(311)-oriented antifluorite dimagnesium germanide surface [Fm-3m, #225], t_film = 17.3 Å by DFT-PBEsol → surface energy per unit area 1.22 J/m2
NiAs-type CrSe [P63/mmc], (10-10) surface, 9.8 Å film by DFT-PBE (remark: not the ground state) → surface energy per unit area 0.47 J/m2
(101)-oriented β-quicksilver surface [I4/mmm, #139], t_film = 12.5 Å by DFT (LDA) (remark: doubtful: it includes the strain energy of another functional's geometry) → surface energy per unit area 0.43 J/m2
TiMoC [P3m1], (11-20) surface, 4.5 Å film by PET-OMAD-S (machine-learned potential) → surface energy per unit area 3.25 J/m2